Calculated properties

We ran r2SCAN+U on ZnFe(CO3)2 (P-1) and found that its m_h at 12° to the (100) plane normal is 24 mₑ and its m_h* at 6° from [011] is 41 mₑ.
We ran r2SCAN meta-GGA on rhombohedral CaCs2O6Te2 (R-3m) and found that its m_h (∥ ab) is 16 mₑ and its c-axis hole effective mass is 1.9 mₑ.
When orthorhombic Cs2HfSe3 (Cmcm) is calculated with r2SCAN+rVV10, the c-axis hole effective mass is 0.19 mₑ, the hole effective mass along the b axis is 3.5 mₑ and the hole effective mass along the a axis is 32 mₑ.
When trigonal AgF6ScZn (P-31c) is calculated with r2SCAN meta-GGA, the m_h (∥ ab) is 13 mₑ and the c-axis hole effective mass is 8.2 mₑ.